Calculated properties

Compound  Space group  System  Functional  Remark  Result
monoclinic HfO2  P21/c, monoclinic  Ru_{i} center, net spin moment: 2 μB for charge +4, 1 μB for charge +3  r²SCAN  an unsure charge correction; the host also self-traps holes; such energies were too low in their lab check  vertical optical ionization energy, hole to the valence band, initial charge state +4 1.30 eV
α-quartz SiO2  P3221  B on Si's site next to a vacancy of O, net spin 0 μB at charge +1 and 1 μB at charge 0, in a metastable form at charge 0  DD-r2SCAN  such values missed their lab check  vertical photoionization energy for electron emission from charge state 0 6.92 eV; Eem^vert (h⁺ capture, initial q = 0) 3.67 eV
monoclinic ZrO2  P21/c  Cr on Zr's site, net spin 1 μB at charge +1 and 2 μB at charge 0  HISS  the host also self-traps holes; such values missed their lab check  vertical optical ionization energy, hole to the valence band, initial charge state +1 2.40 eV